First-principles data

Q: What does PBE give for triclinic Mn4Al11?
A: The net spin moment is 0.00 Bohr magnetons per atom.

Task: estimate the r²SCAN result for ThTi2Si2C (space group P4/mmm, No. 123).
Answer: net spin moment 0.00 Bohr magnetons per atom

Q: What does PBEsol give for Pm2O3 (space group C2/m) (remark: 4f moments left out)?
A: The net spin moment is 0.00 Bohr magnetons per atom.

Task: estimate the r²SCAN+U result for NbVF7 (space group Cmcm, No. 63).
Answer: net spin moment 0.00 Bohr magnetons per atom

Task: estimate the r²SCAN result for Mg2ZnAs2 (space group P3m1, No. 156).
Answer: net spin moment 0.00 Bohr magnetons per atom

Q: What does r²SCAN give for CeAu2Cd (space group Fm-3m, No. 225)?
A: The net spin moment is 0.29 Bohr magnetons per atom.

Task: estimate the r²SCAN result for Cu3Ge3Si5As9 (space group P2, No. 3).
Answer: net spin moment 0.00 Bohr magnetons per atom

Q: What does HSEsol give for TlCaI3 (space group R3c, No. 161)?
A: The net spin moment is 0.00 Bohr magnetons per atom.

Task: estimate the PBEsol result for CoO2H (cobalt oxyhydroxide) (space group Pnnm, No. 58).
Answer: net spin moment 0.00 Bohr magnetons per atom

Q: What does r²SCAN+rVV10 give for RbCd4P3 (space group P4/mmm)?
A: The net spin moment is 0.00 Bohr magnetons per atom.

Task: estimate the r²SCAN result for SrBiO2Cl (space group Cmmm, No. 65).
Answer: net spin moment 0.00 Bohr magnetons per atom

Task: estimate the r²SCAN result for Zr3Fe2Ge3 (space group Cmcm, No. 63).
Answer: net spin moment 0.54 Bohr magnetons per atom

Q: What does r²SCAN give for Mg2ScCr3Se8 (space group R-3m)?
A: The net spin moment is 0.00 Bohr magnetons per atom.

Task: estimate the PBE result for Cr4MnCoC2 (space group Pmc21, No. 26).
Answer: net spin moment 0.00 Bohr magnetons per atom

Task: estimate the r²SCAN+rVV10 result for NaAcSe2 (space group R-3m, No. 166).
Answer: net spin moment 0.00 Bohr magnetons per atom

Q: What does r²SCAN give for LaTh3 (space group Pm-3m, No. 221)?
A: The net spin moment is 0.00 Bohr magnetons per atom.